Calculated properties

orthorhombic Ga2Mo3B2 in Immm / HSE12s (remark: doubtful: it includes the strain energy of another functional's geometry) / energy of mixing from Mo3B4 and Mo3Ga4 in the Immm structure 335.3 meV/atom